{"formula": "amorphous Al2O3 on amorphous InGaZnO4", "case": "O atom (bonded to 1 N at 1.31 Å and 1 Al at 1.80 Å with an angle of 125°; bonded to the added N; 2.8 Å into the amorphous Al2O3 from the interface) at an O vacancy with added N (charge +4; spin moment 1 μB; 1.5 Å into the amorphous Al2O3 from the interface) in a stack", "xc": "HSE", "remark": "one small model of the interface; includes a wider rearrangement of the stack; an unsure alignment; atoms move off their sites", "IAO partial charge on O in the ground state [e]": -0.45}
{"formula": "HfO2 on SiO2/Si(001)", "case": "O atom (bonded to 1 Si at 1.58 Å and 1 Hf at 2.02 Å with an angle of 128°; 2.2 Å from the defect's centre; 0.6 Å into the amorphous HfO2 from the SiO2/HfO2 interface nearest the channel's upper face) at an O vacancy (charge +1; spin moment 1 μB; 2.7 Å into the amorphous HfO2 from the SiO2/HfO2 interface nearest the channel's upper face) in a stack", "xc": "HSE", "remark": "one small model of the interface", "IAO partial charge on O in the ground state [e]": -0.86}
{"formula": "amorphous HfO2 on amorphous InGa3Zn2O8", "case": "O atom (bonded to 1 H at 1.00 Å and 3 Hf at 2.17 to 2.31 Å; bonded to the added H; 3.3 Å into the amorphous HfO2 from the interface) at an O vacancy with added 2 H (charge +4; 1.0 Å into the amorphous HfO2 from the interface) in a stack", "xc": "HSE", "remark": "one small model of the interface; includes a wider rearrangement of the stack; the passivant doesn't stay bonded at the defect", "IAO partial charge on O in the ground state [e]": -0.74}
{"formula": "a-Al2O3-coated a-In3GaZn2O8", "case": "O atom (bonded to 2 Al at 1.70 to 1.72 Å with an angle of 145°; 2.6 Å from the defect's centre; 1.8 Å into the amorphous Al2O3 from the interface) at an O vacancy (charge 0; 0.6 Å into the amorphous In3GaZn2O8 from the interface) in a stack", "xc": "HSE", "remark": "one small model of the interface", "IAO partial charge on O in the ground state [e]": -0.94}
{"formula": "nitrided SiO2 on the 4H-SiC{0001} faces", "case": "O atom (bonded to 3 Si at 1.76 to 1.79 Å; 4.5 Å from the defect's centre; 5.4 Å into the amorphous SiO2 from the interface at the Si face (0001) of 4H-SiC) at an O vacancy (charge +2; 2.3 Å into the amorphous SiO2 from the interface at the C face (000-1) of 4H-SiC) in a stack", "xc": "HSE", "remark": "one small model of the interface", "IAO partial charge on O in the ground state [e]": -0.84}
{"formula": "SiO2 on Si(001)", "case": "O atom (bonded to 2 Si at 1.61 to 1.62 Å with an angle of 132°; 4.5 Å from the defect's centre; 0.5 Å into the amorphous SiO2 from the interface) at In on Si's site with added H (charge 0; 3.2 Å into the Si from the interface) in a stack", "xc": "HSE", "remark": "one small model of the interface", "IAO partial charge on O in the ground state [e]": -0.90}
{"formula": "a-Al2O3-coated a-InGaZn4O7", "case": "O atom (bonded to 2 Al at 1.74 to 1.76 Å and 1 Zn at 1.93 Å; bonded to the added Zn; 3.1 Å into the amorphous Al2O3 from the interface) at Zn on Al's site (charge -1; 2.1 Å into the amorphous Al2O3 from the interface) in a stack", "xc": "HSE", "remark": "one small model of the interface", "IAO partial charge on O in the ground state [e]": -1.00}
{"formula": "a-HfO2-coated a-Al2O3", "case": "O atom (bonded to 3 Al at 1.75 to 1.95 Å; 2.4 Å from the defect's centre; 4.5 Å into the amorphous Al2O3 from the other interface) at interstitial H (charge -1; 4.7 Å into the amorphous Al2O3 from the interface) in a stack", "xc": "HSE", "remark": "one small model of the interface", "IAO partial charge on O in the ground state [e]": -0.90}
{"formula": "orthorhombic Hf0.5Zr0.5O2(100) slab supported on non-crystalline SiO2", "case": "O atom (bonded to 2 Si at 1.60 to 1.67 Å with an angle of 119°; 4.6 Å from the defect's centre; 1.8 Å into the amorphous SiO2 from the interface) at an O vacancy with 2 La in place of Hf and Zr beside it (charge 0; 0.8 Å into the orthorhombic Hf0.5Zr0.5O2 from the interface) in a stack", "xc": "HSE", "remark": "one small model of the interface; the alloy is an ordered stand-in; includes a wider rearrangement of the stack; atoms move off their sites", "IAO partial charge on O in the ground state [e]": -0.90}
{"formula": "amorphous SiO2 with a monoclinic HfO2(001) overlayer", "case": "O atom (bonded to 2 Hf at 1.90 to 1.99 Å with an angle of 116°; 3.6 Å from the defect's centre; 0.2 Å into the monoclinic HfO2 from the interface) at Y on Hf's site (charge -1; 0.9 Å into the monoclinic HfO2 from the interface) in a stack", "xc": "HSE", "remark": "one small model of the interface", "IAO partial charge on O in the ground state [e]": -0.70}
{"formula": "HfO2/SiO2 on Si0.75Ge0.25(001) strained to Si", "case": "O atom (bonded to 2 Si at 1.67 Å with an angle of 158°; 1.3 Å from the defect's centre; 0.4 Å into the Si0.75Ge0.25 from the Si0.75Ge0.25/SiO2 interface at the channel's upper face) at a Si vacancy (charge -1; spin moment 1 μB; 1.7 Å into the Si0.75Ge0.25 from the Si0.75Ge0.25/SiO2 interface at the channel's upper face) in a stack", "xc": "HSE", "remark": "one small model of the interface; the alloy is an ordered stand-in; atoms move off their sites", "IAO partial charge on O in the ground state [e]": -0.89}
{"formula": "SiO2 on Si0.75Ge0.25(110) pseudomorphic to Si", "case": "O atom (bonded to 2 Si at 1.61 to 1.62 Å with an angle of 131°; 2.6 Å from the defect's centre; 5.3 Å into the amorphous SiO2 from the interface) at an O dangling bond (backed by one Si) with F in place of the O (charge 0; 5.8 Å into the amorphous SiO2 from the interface) in a stack", "xc": "HSE", "remark": "one small model of the interface", "IAO partial charge on O in the ground state [e]": -0.93}
{"formula": "GeO2/Ge(001) stack", "case": "O atom (bonded to 2 Ge at 1.72 to 1.73 Å with an angle of 158°; 3.6 Å from the defect's centre; 2.9 Å into the amorphous GeO2 from the interface) at a Ge dangling bond (backed by two Ge and one O) with added F (charge 0; 0.1 Å into the Ge from the interface) in a stack", "xc": "HSE", "remark": "one small model of the interface", "IAO partial charge on O in the ground state [e]": -0.85}
{"formula": "β-Ga2O3(001) capped with amorphous SiO2", "case": "O atom (bonded to 2 Si at 1.60 to 1.61 Å with an angle of 134°; 6.0 Å into the amorphous SiO2 from the interface) in a stack", "xc": "HSE", "remark": "one small model of the interface", "IAO partial charge on O in the ground state [e]": -0.93}
{"formula": "ZrO2 on SiO2/Si(001)", "case": "O atom (bonded to 1 Si at 1.61 Å and 1 Zr at 2.05 Å with an angle of 95°; 2.1 Å from the defect's centre; 2.4 Å into the amorphous SiO2 from the SiO2/ZrO2 interface nearest the channel's upper face) at interstitial H (charge -1; 2.8 Å into the amorphous SiO2 from the Si/SiO2 interface at the channel's upper face) in a stack", "xc": "HSE", "remark": "one small model of the interface; atoms move off their sites", "IAO partial charge on O in the ground state [e]": -0.89}
{"formula": "amorphous HfO2 on monolayer MoS2", "case": "O atom (bonded to 1 H at 0.97 Å and 2 Hf at 2.10 to 2.19 Å; bonded to the added H; 1.0 Å into the amorphous HfO2 from the interface) at Cl on S's site with added H (charge +2; 0.6 Å into the monolayer MoS2 from the interface) in a stack", "xc": "HSE06 on HSE06+D3(BJ) geometries", "remark": "one small model of the interface", "IAO partial charge on O in the ground state [e]": -0.78}